Calculated properties

Crystal	Functional	Shortest bond from adsorbate C to surface Ru [Å]	Shortest bond from adsorbate O to surface Ru [Å]	Longest C-C bond length within the adsorbate [Å]	C-O bond length within the adsorbate [Å]
CH3C(CH2)C(CH3)CH2O adsorbed on Ru(10-15)	rev-vdW-DF2	2.13	1.91	1.53	1.43